Simulation summary

crystal, symmetry, functional, remark, relative energy E_rel (reference: P422 ordering) [meV/atom]
Ag3AuIn8, I4_122, BEEF-vdW, doubtful: it includes the strain energy of another functional's geometry, 0.011